First-principles data

[TASK on r2SCAN geometries] 4H polytype of SiC (P6₃mc) in which antimony occupies 1.56% of the carbon sites (7.6×10²⁰ dopants per cm³), periodic array of neutral dopants, site beside 4 Si (hexagonal), at the undoped r2SCAN lattice, site symmetry 3m, no spin-orbit coupling (remark: the same calculation in HSE06 missed its lab check; another form is close in energy, and other methods may prefer it): calculated change in Eg on adding as many electrons to the undoped host in jellium = -0.020 eV, m*e,opt of the undoped host at matched carrier density with jellium compensation = 0.407 mₑ, bare plasma energy of the jellium-doped host at the same electron density = 1.60 eV
[RPBE//rev-vdW-DF2] AlHCp adsorbed on Al/Ni-terminated NiAl(110) (remark: the same calculation in rev-vdW-DF2 missed its lab check; some starts fell apart, so it may be short-lived): reaction energy of formation from solid aluminum, gaseous CH4 and gaseous H2 = 6.00 eV
[HSE06] β-Si3N4 (P6_3/m, no. 176), Mg–vacancy complex (Mg_Si–V_N), in its lowest form at each charge (remark: not checked against measurements): relaxation volume at charge -1, Fermi level at the top of the valence band = 3.2 Å3, relaxation volume of the defect with charge -1, electron chemical potential at the CBM = 1.0 Å3, dE_f/dε_∥ ((001) biaxial strain, tension positive, charge state -1, EF = E_VBM) = 1 meV/%, lowest slope of formation energy vs. tensile strain among defect orientations, uniaxial stress along [100], charge -1, Fermi level at the valence band maximum = -60 meV/%, strain coefficient of the formation energy (tension positive) for uniaxial loading along [100] with free lateral relaxation, most positive over orientations, charge -1, Fermi level at EV = 37 meV/%
[ωB97M-V/SMD//B3LYP-D4] HF-mediated Si–N bond cleavage in the Si(NH2)2F-NHSiH3 cluster model of SiN_x in water, 2 further explicit waters, etchant at 1 mol/L, associative path (remark: this method missed its lab check; the change with temperature is unreliable; probably overstates the barrier, as another protonated group would leave first; ωB97M-V's Si-N barriers are far below those from measured etch rates): overall free-energy barrier ΔG‡ (80 °C, largest climb from the reactants or any earlier minimum) = 61.6 kJ mol⁻¹, log10 of the pseudo-first-order Eyring rate constant per bond in s⁻¹ at 80 °C and 1 mol/L etchant = 3.8
[LAK ΔSCF on r2SCAN geometries] a-In–Ga–Zn–O with cation ratio In:Ga:Zn = 4:2:3, Ga atom (neighbours O at 1.82, 1.91 and 1.95 Å; H at 1.57 Å; nearest metal Zn at 2.97 Å; 1.57 Å from the defect) at an O vacancy holding one H (charge -1; as H on metal; the missing O was bonded to 1 In, 1 Ga and 1 Zn; nearest metals Zn at 1.8 Å, In at 1.8 Å, In at 2.8 Å, In at 2.9 Å and Ga at 3.1 Å) (remark: not checked against measurements; a learned potential made the glass; metals trap two of the electrons, and in HSE06 such forms are almost never as stable as charge +1; without the cell's charged background, about 0.2 eV higher per unit of positive charge): EB(Ga 2p) − ⟨EB(Ga 2p, defect-free film)⟩ = 0.09 eV
[ωB97X-D3(BJ)] gaseous AlMe(OH2), name: aqua(methyl)aluminium: zero-point energy = 1.592 eV, smallest harmonic wavenumber = 127 1/cm, highest harmonic frequency ω_max = 3922 1/cm
[PBEsol ΔSCF on r2SCAN+rVV10 geometries] Ir(111) surface with a 1/4 ML (2×2) oxygen overlayer in fcc hollow sites, surface O atom (bonded to 3 Ir, and to Zr of the adsorbate; 0.1 Å above the adsorbate-free surface's top heavy atom) beside intact adsorbed Zr(NMe2)4, coverage 0.98 per nm² (remark: its lab check passed, but had no case like this): O 1s binding energy (referenced to the Fermi level, calibrated to one measured line) = 530.69 eV
[LAK on r2SCAN geometries] a-In–Ga–Zn–O with cation ratio In:Ga:Zn = 1:4:1, Ga atom (neighbours O at 1.90, 1.92, 1.94 and 2.07 Å; nearest metal Ga at 2.84 Å; 1.86 Å from the defect) with the most spin in its sphere at an O vacancy (charge +1; the missing O was bonded to 3 In and 1 Ga; nearest metals Ga at 1.9 Å, In at 2.3 Å, In at 2.6 Å, In at 2.6 Å and Ga at 3.2 Å) (remark: not checked against measurements; a learned potential made the glass; the isotropic part lacks core polarization; this form is never the stable one in HSE06): Ga-69 isotropic HFCC = 1471 MHz, smallest-magnitude ⁶⁹Ga A-tensor principal value = 1425 MHz, intermediate-magnitude ⁶⁹Ga A-tensor principal component = 1429 MHz, ⁶⁹Ga hyperfine coupling Azz (largest-magnitude principal value) = 1560 MHz
[B2GP-PLYP-D3(BJ)//ωB97X-D3(BJ)] gas-phase dissociative electron attachment e⁻ + Ti(NH2)(NMe2)2 → Ti(NH2)(NMe2)⁻ + NMe2 (remark: not checked against measurements; spin-contaminated): reaction threshold energy from thermochemistry at 0 K = 3.43 eV
[ωB97M(2)//PBE0-D3(BJ)] the gas-phase reaction [Mg(SiMe3)2]2 → 2 Mg(SiMe3)2 (remark: not checked against measurements): 298 K dissociation enthalpy = 63.3 kJ mol⁻¹
[r2SCAN+rVV10] shorted FeCAP made of (001)-oriented Pca21 Hf0.5Zr0.5O2 and W(110) electrodes, 8 cation planes thick, ordered alloy, bcc W strained to fit the film, abrupt single-domain model, polarization counted from cubic fluorite, with 1/2 O removed for each outermost cation at its top interface, polarized away from the top interface (remark: not checked against measurements): change in conduction band offset at the top electrode relative to the stoichiometric interface = -0.02 eV
[optB86b-vdW on r2SCAN geometries] TiN (Fm-3m, no. 225), Cu diffusing by the vacancy mechanism, on Ti's site, paired with a vacancy of Ti (remark: the same calculation in r2SCAN missed its lab check): Ea for diffusion at constant cv = 2.96 eV
[r2SCAN with semicore states] a-In–Ga–Zn–O with cation ratio In:Ga:Zn = 5:1:6, O atom (bonded to 2 In, 1 Ga and 1 Zn at 1.95 to 2.33 Å), defect-free, quenched sample 2 (remark: such values missed their lab check; a learned potential made the glass): oxygen-17 quadrupolar coupling C_Q = -1.04 MHz
[r2SCAN] amorphous-phase InGaZnO4, H atom (neighbours Ga at 1.68 Å (which has 4 O), In at 2.05 Å (5 O); nearest O at 2.49 and 2.50 Å) at an O vacancy holding two H (charge +1; as two H on metals; the missing O was bonded to 2 In, 1 Ga and 1 Zn; nearest metals Ga at 2.1 Å, In at 2.2 Å, Zn at 2.3 Å, In at 2.5 Å and Zn at 3.2 Å) (remark: a learned potential made the glass; the structure isn't a minimum in HSE06; this form is never the stable one in HSE06): isotropic part of the ¹H hyperfine tensor = 5 MHz, A_min(¹H) (hyperfine principal value of smallest magnitude) = 3.6 MHz, A_mid(¹H) (hyperfine principal value of intermediate magnitude) = 3.7 MHz, ¹H hyperfine coupling tensor principal component (largest in magnitude) = 7.7 MHz
[HSE06] AlSb (F-43m), O on Sb's site, charge -1, O relaxed off the site: O–Al distance for the 2 nearest Al atoms among the neighbors of O and of its initial site = 1.88 Å, longitudinal force constant between O and each of the 2 nearest Al atoms neighboring it or its starting site = 5.7 eV/Å², d(O–Al) for the 3rd closest Al neighboring O or its starting site = 1.95 Å, longitudinal spring constant between oxygen and its 3rd nearest aluminum atom among the neighbors of its relaxed and initial positions = 2.8 eV/Å², d(O–Al) for the 4th closest Al atom among the neighbours of O and of its initial site = 3.34 Å, radial force constant for the 4th shortest O–Al contact (counting Al atoms neighbouring O or its unrelaxed site) = 0.3 eV/Å²
[RPBE ΔSCF on r2SCAN+rVV10 geometries] bare W(110), C atom (in C3H7Si; bonded to 2 H and 2 C) of reacted Si(nPr)Cl3 (split into C3H7Si (on W) and 3 × Cl (on W)), coverage 0.88 per nm² (remark: not checked against measurements; other products may be lower; a charge-transfer final state, so the main line may lie higher): core-level C 1s binding-energy shift (relative to C bonded to 2 H and 2 C in gaseous Si(nPr)Cl3, after adding the adsorbate-free surface's work function) = -1.37 eV